Q: What does DFT (r2SCAN) give for NaDyTi2O6 (Pmn21, orthorhombic)?
A: The volume per atom is 10.9 A^3/atom.

Task: estimate the DFT (r2SCAN) result for CaY3BiSi3O13 (P-3, trigonal).
Answer: volume per atom 12.5 A^3/atom